Computed values

reaction Ni(iPr-amd)2* + H* → Ni(iPr-amd)* + HiPr-amd* on Al/Ni-terminated NiAl(110), HiPr-amd: N,N'-diisopropylacetamidine, iPr-amd: N,N'-diisopropylacetamidinate by rev-vdW-DF2 (remark: the saddle is only one stage's, and another may be higher; DFT didn't follow the whole path) => breaking Ni-N bond distance at the TS 1.99 Å, forming N-H bond distance at the TS 1.46 Å, imaginary frequency of the transition state (magnitude, rigid slab) 1149 cm^-1, net adsorbate charge at the transition state from Bader analysis -0.69 e, ΔE_ZPE‡ for the forward reaction -0.03 eV
the reaction Ni(CH3NC(CH2)NCH3)(Me-amd)* → Ni(Me-amd)* + CH3NC(CH2)NCH3* on Si-terminated NiSi2(111), Me-amd: N,N'-dimethylacetamidinate by rev-vdW-DF2 => breaking Ni-N bond distance at the TS 2.29 Å, imaginary frequency of the transition state (magnitude, rigid slab) 88 cm^-1, net adsorbate charge at the transition state from Bader analysis -2.03 e, ΔE_ZPE‡ for the forward reaction 0.00 eV